Computed values

B3LYP-D4/C-PCM gives TS1 for hydrolysis of the Si-Si bond of the Si cluster model Si(SiH3)(OH)2-SiH3 in water (1 further explicit water, in pure water, associative path; at this point: Si-O forms and 2 H transfers) a Si-Si distance (bond to the leaving group) of 2.358 Å, a magnitude of the imaginary frequency of 640 cm-1, a Si-O distance (forming bond) of 1.871 Å and an angle between the forming bond and the bond to the leaving group of 89 degrees.
B3LYP-D4/C-PCM predicts that the third transition state in the aqueous cleavage of the Si-Si bond of Si(OH)F-Si on an edge of a ten-atom cage cut from silicon and capped with H, as on a (100) face (a cluster model of silicon) by HF2⁻ with NH4⁺ (3 further explicit waters, etchant at 1 mol/L, its parts already together, associative path; at this point: 2 H transfers) has a Si-Si distance (bond to the leaving group) of 4.149 Å and a magnitude of the imaginary frequency of 420 cm-1.
B3LYP-D4/C-PCM gives the intermediate formed when HO2⁻ oxidizes the Si-Si bond of the silicon model cluster SiH2(SiH3)-SiH3 in water (2 further explicit waters, etchant at 1 mol/L, multistep oxidation; at this point: with the bond whole) a Si-Si distance (bond to the leaving group) of 2.374 Å.
B3LYP-D4/C-PCM predicts that the second intermediate in the aqueous cleavage of the Si-Si bond of SiF-Si at a corner of a ten-atom cage cut from silicon and capped with H, as on a (111) face (a cluster model of silicon) by F⁻ with NH4⁺ (3 further explicit waters, etchant at 1 mol/L, its parts already together, associative path; at this point: with the bond broken and a new group on the center) has a Si-Si distance (bond to the leaving group) of 4.331 Å, a Si-O distance (new bond) of 1.988 Å and an angle between the new bond and the bond to the leaving group of 44 degrees.
B3LYP-D4/C-PCM predicts that the first transition state in the aqueous cleavage of the Si-Si bond of Si(SiH3)2F-SiH3 (a cluster model of silicon) by F⁻ with NH4⁺ (3 further explicit waters, etchant at 1 mol/L, its parts already together, associative path; at this point: Si-F forms) has a Si-Si distance (bond to the leaving group) of 2.357 Å, a magnitude of the imaginary frequency of 57 cm-1, a Si-F distance (forming bond) of 3.274 Å and an angle between the forming bond and the bond to the leaving group of 79 degrees.
B3LYP-D4/C-PCM predicts that the third transition state in the aqueous cleavage of the Si-Si bond of SiHF-Si on an edge of a ten-atom cage cut from silicon and capped with H, as on a (100) face (a cluster model of silicon) by HF2⁻ with NH4⁺ (3 further explicit waters, etchant at 1 mol/L, its parts already together, associative path; at this point: Si-O forms and H transfer) has a Si-Si distance (bond to the leaving group) of 5.688 Å, a magnitude of the imaginary frequency of 646 cm-1, a Si-O distance (forming bond) of 2.973 Å and an angle between the forming bond and the bond to the leaving group of 21 degrees.
B3LYP-D4/C-PCM gives aqueous Si(OH)3-Si(OH)3 (prior to attack on the bond marked by the dash) a Si-Si distance (bond to the leaving group) of 2.336 Å.
B3LYP-D4/C-PCM gives the second transition state in the aqueous cleavage of the Si-Si bond of Si(SiH3)2F-SiH3 (a cluster model of silicon) by HF2⁻ with NH4⁺ (3 further explicit waters, etchant at 1 mol/L, its parts already together, associative path; at this point: Si-Si breaks and 2 H transfers) a Si-Si distance (bond to the leaving group) of 3.634 Å and a magnitude of the imaginary frequency of 318 cm-1.
B3LYP-D4/C-PCM gives the second intermediate in the aqueous cleavage of the Si-Si bond of Si(OH)F-Si on an edge of a ten-atom cage cut from silicon and capped with H, as on a (100) face (a cluster model of silicon) by water (helped by H3PO4) (3 further explicit waters, etchant at 1 mol/L, associative path; at this point: with the bond broken and a new group on the center) a Si-Si distance (bond to the leaving group) of 4.316 Å.
B3LYP-D4/C-PCM gives the second transition state in the aqueous cleavage of the Si-Si bond of Si(OH)3-SiH2PH2 (a cluster model of phosphorus-doped silicon) by F⁻ (3 further explicit waters, etchant at 1 mol/L, associative path; at this point: Si-Si breaks and H transfer) a Si-Si distance (bond to the leaving group) of 3.325 Å and a magnitude of the imaginary frequency of 66 cm-1.
B3LYP-D4/C-PCM gives the second transition state in the aqueous oxidation of the Si-Si bond of Si(SiH3)2F-SiH3 (a cluster model of silicon) by H2O2 with NH3 (3 further explicit waters, etchant at 1 mol/L, its parts already together, multistep oxidation; at this point: Si-O forms, Si-Si breaks, O-O breaks and H transfer) a Si-Si distance (bond to the leaving group) of 2.487 Å and a magnitude of the imaginary frequency of 393 cm-1.
B3LYP-D4/C-PCM predicts that the first transition state in the aqueous cleavage of the Si-Si bond of Si(OH)3-Si(SiH3)2GeH3 (a cluster model of SiGe) by HF2⁻ (3 further explicit waters, etchant at 1 mol/L, associative path; at this point: Si-F forms and H transfer) has a Si-Si distance (bond to the leaving group) of 2.336 Å, a magnitude of the imaginary frequency of 92 cm-1, a Si-F distance (forming bond) of 2.129 Å and an angle between the forming bond and the bond to the leaving group of 80 degrees.
B3LYP-D4/C-PCM gives the intermediate in the aqueous oxidation of the Si-Si bond of Si(OH)3-Si(GeH3)3 (a cluster model of SiGe) by HO2⁻ (3 further explicit waters, etchant at 1 mol/L, multistep oxidation; at this point: adduct) a Si-Si distance (bond to the leaving group) of 2.386 Å.
B3LYP-D4/C-PCM predicts that the second intermediate in the aqueous oxidation of the Si-Si bond of SiF3-SiF3 (a cluster model of silicon) by H2O2 (3 further explicit waters, etchant at 1 mol/L, multistep oxidation; at this point: adduct) has a Si-Si distance (bond to the leaving group) of 2.338 Å, a Si-O distance (new bond) of 1.702 Å and an angle between the new bond and the bond to the leaving group of 123 degrees.
B3LYP-D4/C-PCM predicts that the first transition state in the aqueous cleavage of the Si-Si bond of Si(OH)3-SiH2SiH3 (a cluster model of silicon) by HF2⁻ (3 further explicit waters, etchant at 1 mol/L, associative path; at this point: Si-F forms) has a Si-Si distance (bond to the leaving group) of 2.328 Å, a magnitude of the imaginary frequency of 144 cm-1, a Si-F distance (forming bond) of 2.329 Å and an angle between the forming bond and the bond to the leaving group of 76 degrees.
B3LYP-D4/C-PCM predicts that the aqueous species Si(OH)3–Si(SiH3)3 (prior to attack on the bond marked by the dash) has a Si-Si distance (bond to the leaving group) of 2.333 Å.
B3LYP-D4/C-PCM gives the first transition state in the aqueous oxidation of the Si-Si bond of Si(SiH3)F2-SiH3 (a cluster model of silicon) by H2O2 (1 further explicit water, etchant at 1 mol/L, multistep oxidation; at this point: Si-O forms) a Si-Si distance (bond to the leaving group) of 2.367 Å, a magnitude of the imaginary frequency of 72 cm-1, a Si-O distance (forming bond) of 1.968 Å and an angle between the forming bond and the bond to the leaving group of 143 degrees.
B3LYP-D4/C-PCM predicts that the sixth intermediate in the aqueous oxidation of the Si-Si bond of SiF3-SiF3 (a cluster model of silicon) by H2O2 (3 further explicit waters, etchant at 1 mol/L, multistep oxidation; at this point: adduct) has a Si-Si distance (bond to the leaving group) of 2.393 Å, a Si-O distance (new bond) of 1.701 Å and an angle between the new bond and the bond to the leaving group of 77 degrees.
B3LYP-D4/C-PCM gives the first intermediate in the aqueous cleavage of the Si-Si bond of Si(OH)F-Si on an edge of a ten-atom cage cut from silicon and capped with H, as on a (100) face (a cluster model of silicon) by water (helped by NH3) (3 further explicit waters, etchant at 1 mol/L, associative path; at this point: adduct) a Si-Si distance (bond to the leaving group) of 2.369 Å.
B3LYP-D4/C-PCM gives the fourth transition state in the aqueous cleavage of the Si-Si bond of SiF2-Si on an edge of a ten-atom cage cut from silicon and capped with H, as on a (100) face (a cluster model of silicon) by F⁻ with NH4⁺ (3 further explicit waters, etchant at 1 mol/L, its parts already together, associative path; at this point: H transfer) a Si-Si distance (bond to the leaving group) of 4.345 Å and a magnitude of the imaginary frequency of 792 cm-1.
B3LYP-D4/C-PCM predicts that the second intermediate in the aqueous cleavage of the Si-Si bond of Si(OH)3-SiH2PH2 (a cluster model of phosphorus-doped silicon) by HF (3 further explicit waters, etchant at 1 mol/L, associative path; at this point: with the bond broken and a new group on the center) has a Si-Si distance (bond to the leaving group) of 4.116 Å, a Si-F distance (new bond) of 1.609 Å and an angle between the new bond and the bond to the leaving group of 152 degrees.
B3LYP-D4/C-PCM gives the fifth transition state in the aqueous oxidation of the Si-Si bond of SiF3-SiF3 (a cluster model of silicon) by H2O2 (3 further explicit waters, etchant at 1 mol/L, multistep oxidation; at this point: H transfer) a Si-Si distance (bond to the leaving group) of 2.365 Å and a magnitude of the imaginary frequency of 222 cm-1.